Simulation summary

HSE06 ΔSCF on r2SCAN geometries predicts that an O atom (neighbours Ga at 1.92 Å (which has 4 O), Zn at 1.96 Å (4 O), Zn at 2.03 Å (3 O), Zn at 2.15 Å (5 O); 2.89 Å from the defect) at an O vacancy (charge 0; the missing O was bonded to 1 Ga and 2 Zn; nearest metals Ga at 1.5 Å, Zn at 1.7 Å, Zn at 2.2 Å, Zn at 3.1 Å and Zn at 3.2 Å) in amorphous indium gallium zinc oxide with an atomic ratio of In:Ga:Zn = 1:1:4 (remark: not checked against measurements; a learned potential made the glass) has an O 1s BE shift vs. mean O BE of the defect-free film of 0.22 eV.

rev-vdW-DF2 gives CCHCHCCHC adsorbed on Mo/Si-terminated tetragonal MoSi2(110) a q_Bader(ads) of -3.94 e, an adsorbate-induced work function change, one adsorbate per 1.25 nm² of -0.19 eV and a highest unscaled harmonic adsorbate frequency ω_max of 3038 cm⁻¹.